Computed values

4H-SiC (space group P63mc), Br on C's site, 4H polytype, hexagonal (h) C site, charge +3, no free-carrier scattering, averaged over directions; PBEsol (partly with r²SCAN force constants) + T-matrix and Boltzmann transport (remark: the same calculation in r2SCAN missed its lab check on dopants that give free carriers; the defect's scattering is probably a little low; from a small supercell, whose images affect the defect strongly); threshold defect concentration (lowering the lattice thermal conductivity at 300 K by 10%): 1.4e+18 cm⁻³; threshold defect concentration (lowering the lattice thermal conductivity at 300 K by 50%): 3.9e+19 cm⁻³
the aqueous cleavage of the Si-N bond of Si(NH2)3-NHSiH3 (a cluster model of silicon nitride) by water, 3 further explicit waters, in pure water, associative path; ωB97M-V/C-PCM//B3LYP-D4 (remark: this method missed its lab check); Gibbs energy of the reactant complex relative to the separated reactants (25 °C): 23.4 kJ/mol; Gibbs energy of the first transition state relative to the separated reactants (Si-O forms, 25 °C): 80.5 kJ/mol; Gibbs energy of the first intermediate relative to the separated reactants (adduct, 25 °C): 5.2 kJ/mol; Gibbs energy of the second transition state relative to the separated reactants (H transfer, 25 °C): 50.6 kJ/mol; Gibbs energy of the second intermediate relative to the separated reactants (adduct, 25 °C): 42.6 kJ/mol; Gibbs energy of the third intermediate relative to the separated reactants (adduct, 25 °C): 31.7 kJ/mol
2×1-reconstructed Ge(001), otherwise H-terminated, reaction SiH2Cl* + H* → SiH2* + HCl(g) (elimination from an adsorbed fragment; the group's Cl leaves with the other site's H) at neighbouring atoms of two dimers in one row (Ge-SiH2Cl and Ge-H), 2.56 nm² cell; HSE06-D3(BJ)//r²SCAN+rVV10 (remark: not checked against measurements; the path's product lies well above the lowest); reaction energy (to the separated products): 2.91 eV; reaction energy (to the adsorbed products, before desorption): 2.49 eV; desorption energy of the gaseous product: 0.43 eV
the reaction CH3N(CH2)CH3* → CH3N(CH2)CH2* + H* on Al/Sc-terminated Al3Sc(111); optB88-vdW//rev-vdW-DF2 (remark: not checked against measurements); reaction energy (each species adsorbed separately): -0.11 eV
Ir(EtCp)(cod) adsorbed on Ir(111), cod: 1,5-cyclooctadiene; detailed balance with unit sticking on r²SCAN+rVV10//rev-vdW-DF2 (remark: the same calculation in rev-vdW-DF2 missed its lab check on binding energies); log10 of the desorption rate constant in s⁻¹ (200 °C): 1.1; log10 of the desorption rate constant in s⁻¹ (300 °C): 4.0; log10 of the desorption rate constant in s⁻¹ (400 °C): 6.0
Be/Si co-substituted wurtzite AlN with cation-site fractions of 4.17% Be and 4.17% Si, stress-free, one quasi-random Al44Be2Si2N48 cell; HSE06; longitudinal sound speed along c at open circuit: 11.18 km/s
Au(111)–Cu(111) junction of two fcc metals, listed from the bottom up, matched at 3:4 surface cells, strained by up to 0.1%, each crystal's close-packed rows turned from the last one's by 30°; PBEsol with spin–orbit coupling + Landauer transport (remark: the same calculation in r2SCAN missed its lab check; an idealized interface); specific resistance: 0.262 fΩ m²; mean electron reflection probability (incident from the lower Au): 8.96 %; mean electron reflection probability (incident from the upper Cu): 31.2 %; Landauer conductance per area: 0.7670 ×10¹⁵ S/m²
a-HfO2 on a-Al2O3, O atom (bonded to 3 Al at 1.79 to 1.96 Å and 1 Hf at 2.39 Å; 1.9 Å into the amorphous Al2O3 from the interface) in a stack; r²SCAN ΔSCF on HSE06 geometries (remark: atoms' shifts narrowly missed their lab check; one small model of the interface; the band offset between the layers probably has the wrong sign); core-level O 1s binding-energy shift (relative to the mean line inside the amorphous HfO2): 1.28 eV
Co/Si-terminated CoSi(100) with adsorbed Si2H6; detailed balance with unit sticking on RPBE//rev-vdW-DF2 (remark: the same calculation in rev-vdW-DF2 missed its lab check on binding energies; some starts fell apart, so it may be short-lived); log10 of the desorption rate constant in s⁻¹ (200 °C): 3.3; log10 of the desorption rate constant in s⁻¹ (300 °C): 5.6; log10 of the desorption rate constant in s⁻¹ (400 °C): 7.3
polar orthorhombic (Pca21) Hf0.5Zr0.5O2 with Ti on 18.8% of the cation sites, stress-free, one quasi-random Hf13Zr13Ti6O64 cell; PBEsol; mean static permittivity (at fixed strain): 31.3; static permittivity along the long axis a (at fixed strain): 26.0; static permittivity along b (at fixed strain): 35.3; static permittivity along the polar axis c (at fixed strain): 32.5
amorphous HfO2 with 6.7 OH per 100 Å² of surface, MoCl5 adsorbed on a full inhibitor layer of (dimethylamino)trimethylsilane (bound by SiMe3(NMe2) + H* → SiC3H9* + C2H7N; 2.5 per nm²), less one molecule per cell,, 1.19 nm² cell, gas at 10 Pa; transition-state theory on r²SCAN+rVV10 (remark: not checked against measurements; one patch of a glass that a learned potential made; with estimated vibrations); log10 of the equilibrium fractional coverage by the intact molecule, ignoring reactions (400 °C): 0.0
Br substituting for one Si atom at a depth of 4.9 Å in Ni/Si-terminated NiSi(111), axes b < a < c; BEEF-vdW on rescaled rev-vdW-DF2 geometries (remark: the same calculation in rev-vdW-DF2 missed its lab check on pure metals); substitution energy (Br taken from gaseous HBr minus ½ H2, Si returned to solid Si): 3.27 eV
net ALD reaction TiI4(g) + 4 SiH2Cl2(g) → TiSi2(s) + 8 HCl(g) + 2 SiI2(g); rev-vdW-DF2 (remark: this method missed its lab check, putting depositions too far uphill); electronic reaction energy: 8.59 eV; reaction free energy with each gas at 1 bar (200 °C): 5.26 eV; reaction free energy with each gas at 1 bar (300 °C): 4.61 eV; reaction free energy with each gas at 1 bar (400 °C): 3.96 eV
Ge-substituted Pbca ZrO2 (antipolar orthorhombic), Ge/(all cations) = 6.25%, clamped to the polar phase's (111) plane at +2% biaxial strain, in its own lowest orientation, one quasi-random Zr30Ge2O64 cell; LDA (remark: not checked against measurements); shortest edge of the pseudocubic cell: 5.030 Å; middle edge of the pseudocubic cell: 5.048 Å; longest edge of the pseudocubic cell: 5.236 Å
the aqueous equilibrium [La(OH)2(H2O)5]⁺ ⇌ [La(OH)3(H2O)4] + H⁺; ωB97M-V/C-PCM//B3LYP-D4 with no outer waters and a literature proton hydration energy (remark: the same calculation in ωB97M-V/SMD missed its lab check); pKa at 25 °C: 13.7
InGaZnO4 in the amorphous phase, Zn atom (neighbours O at 1.92, 1.94, 1.96 and 2.15 Å; nearest metal In at 2.88 Å; 3.4 Å from the defect) at an O vacancy (charge +2; the missing O was bonded to 2 Ga and 1 Zn; nearest metals Zn at 1.8 Å, Ga at 2.2 Å, Ga at 2.3 Å, Zn at 2.9 Å and Zn at 3.4 Å); LAK ΔSCF on r²SCAN geometries (remark: not checked against measurements; a learned potential made the glass; without the cell's charged background, about 0.2 eV higher per unit of positive charge); core-level Zn 2p binding-energy shift (relative to its element's mean in the defect-free film): -0.13 eV
the aqueous cleavage of the Si-N bond of Si(NH2)2F-N(SiH3)2 (a cluster model of silicon nitride) by water (helped by H3PO4), 3 further explicit waters, etchant at 1 mol/L, associative path; r²SCAN-D4/SMD//B3LYP-D4 (remark: this method missed its lab check; ωB97M-V's Si-N barriers are far below those from measured etch rates); Gibbs energy barrier at 25 °C (largest rise from the reactants or any minimum reached first): 24.7 kJ/mol; log10 of the Eyring rate per bond in s⁻¹ (25 °C, 1 mol/L of etchant): 8.5
Ti-doped m-ZrO2 (P21/c), 3.12 cat% Ti, stress-free, one quasi-random Zr31TiO64 cell; r2SCAN; mean static permittivity (at fixed strain): 20.8; lowest principal static permittivity (at fixed strain): 16.9; middle principal static permittivity (at fixed strain): 21.7; highest principal static permittivity (at fixed strain): 23.8
the gas-phase dissociative electron attachment e⁻ + AlMe(iBu) → AlMe + iBu⁻; B2GP-PLYP-D3(BJ)//ωB97X-D3(BJ) (remark: not checked against measurements); thermochemical threshold energy at 0 K: 1.72 eV
one Cd atom on free-standing graphene with a trivacancy; r²SCAN+rVV10 (remark: not checked against measurements; leaving the opening costs more); barrier to pass through the sheet from its deepest site: 0.42 eV
Si dangling-bond defect backed by Ge, O and Si, one each, near the interface of HfO2/SiO2 on Si0.75Ge0.25(001) strained to Si, 0.6 Å into the Si0.75Ge0.25 from interface 1, the upper (001) face of Si0.75Ge0.25 against SiO2, total charge 0, reaction: Si-F + H2O → Si-OH + HF; HISS + transition-state theory with a kT/h prefactor (remark: one path at one site in one model; more than one step, with one saddle converged; not checked against measurements); log10 of the zero-point-corrected reverse rate per second (at 125 °C): -5.9; log10 of the zero-point-corrected reverse rate per second (at 400 °C): 2.0
gaseous Ga(OAc)3, name: tris(acetato)gallium; ωB97M-V//ωB97X-D3(BJ) (remark: not checked against measurements); vertical ionization energy: 10.76 eV; adiabatic ionization energy (the cation is rearranged): 9.54 eV; adiabatic electron affinity (the anion is rearranged): 0.45 eV; anion vertical detachment energy (the anion is rearranged): 3.31 eV
reaction in which peracetic acid oxidizes the Ge–Si bond of the SiGe model cluster GeH2(OH)–SiH3 in water, 3 further explicit waters, etchant at 1 mol/L, multistep oxidation; ωB97M-V/C-PCM//B3LYP-D4 (remark: this method missed its lab check; ωB97M-V's barriers for Ge and SiGe are far above those from measured etch rates); Gibbs energy barrier at 25 °C (largest rise from the reactants or any minimum reached first): 81.4 kJ/mol; log10 of the Eyring rate per bond in s⁻¹ (25 °C, 1 mol/L of etchant): -1.5
wurtzite AlN with Ga on 4.17% of the cation sites and Lu on 4.17% of the cation sites, stress-free, one quasi-random Al44Ga2Lu2N48 cell; LDA (remark: the same calculation in r2SCAN+rVV10 missed its lab check); optical permittivity perpendicular to c: 4.63; optical permittivity along c: 4.84
AlN, Mg–vacancy defect pair (MgAl–VN), in its lowest form at each charge; r2SCAN (remark: not checked against measurements); lowest principal value of the elastic dipole (positive if it expands the crystal) (charge +2, Fermi level at the valence band top): 8.9 eV; middle principal value of the elastic dipole (positive if it expands the crystal) (charge +2, Fermi level at the valence band top): 11.5 eV; highest principal value of the elastic dipole (positive if it expands the crystal) (charge +2, Fermi level at the valence band top): 22.7 eV
tetragonal (P42/nmc) ZrO2 co-doped with 12.5 at.% Lu and 12.5 at.% Nb (cation basis), stress-free, one quasi-random Zr24Lu4Nb4O64 cell; PBEsol (remark: the same calculation in r2SCAN+rVV10 missed its lab check); mean static permittivity (at fixed strain): 39.6; lowest principal static permittivity (at fixed strain): 23.8; middle principal static permittivity (at fixed strain): 44.4; highest principal static permittivity (at fixed strain): 50.8
GaN with 25% cation-site Yb doping in the layered-hexagonal (h-BN-type) phase, layers held planar, stress-free, one quasi-random Ga36Yb12N48 cell; r²SCAN+rVV10 (remark: not checked against measurements); lattice constant a: 3.463 Å; lattice constant c: 4.700 Å
amorphous ternary oxide containing indium and zinc in a mole ratio of 1 to 5, Zn atom (bonded to 4 O; 3.53 Å from the defect) at an O vacancy holding two H (charge 0; as two H on metals; the missing O was bonded to 1 In and 3 Zn; nearest metals Zn at 2.0 Å, Zn at 2.1 Å, In at 2.4 Å, Zn at 2.6 Å and Zn at 2.6 Å); HSE06 on r²SCAN geometries (remark: such values missed their lab check; a learned potential made the glass); quadrupole coupling C_Q of ⁶⁷Zn: 13.5 MHz
dissociation of adsorbed CF3C(O)O into adsorbed CF3CO and O on Ru(0001); harmonic transition-state theory on RPBE//rev-vdW-DF2; log10 of the forward rate constant in s⁻¹ (200 °C): 1.3; log10 of the forward rate constant in s⁻¹ (300 °C): 3.3; log10 of the forward rate constant in s⁻¹ (400 °C): 4.7; log10 of the backward rate constant in s⁻¹ (300 °C, per site at unit coverages): 3.6
single N-for-O substitution in amorphous-phase In2O3, at an O site originally bonded to In at 2.10 Å, In at 2.18 Å, In at 2.21 Å, In at 2.22 Å; HSE06 (remark: a learned potential made the glass; not checked against measurements, and a related check on crystals missed; the RPA puts such levels lower in energy; one site in one model); transition level below conduction band (+1/-1): 0.10 eV
SiBCN (amorphous, 8 at% H, model formula Si28B24N54C8H10), one NH3 molecule, at one cell's bottleneck, in a ring of 6 Si, 3 B, 2 C and 7 N atoms, centred 1.44 Å from the nearest atom of the undisturbed glass, closest contact N to H 1.99 Å; transition-state theory on r²SCAN+rVV10 (remark: not checked against measurements; the glass is a bond-switching model; may hold only below about 10^-8 Pa; for the intact gas, which may also react with the glass; uncertain by an order of magnitude or more; a real film may be far more permeable); log10 of the permeability in mol/(m s Pa) (that cell's, dilute gas, 25 °C): -27.3
barium–mercury neutral-atom pair in isolation, lowest electronic state found, relative to the separate atoms; scalar-relativistic r²SCAN (remark: not checked against measurements); interaction energy (0.4 Å apart): 9312.6 eV; interaction energy (0.45 Å apart): 6532.5 eV; interaction energy (0.5 Å apart): 4740.2 eV; interaction energy (0.6 Å apart): 2639.4 eV; interaction energy (0.7 Å apart): 1528.2 eV; interaction energy (0.8 Å apart): 931.8 eV